At the DFT (r2SCAN) level, SrSc2ZrO6 in P-3m1 shows an electron effective mass of 1.09 m0. At the DFT-PBEsol level, SrIn2O4 in Pnma (+2.4% uniaxial strain along [001]) shows a calculated smallest direct gap of 1.937 eV. Experimentally, unstrained SrIn2O4 (tunnel structure, Pnma) has a band gap of 3.6 eV.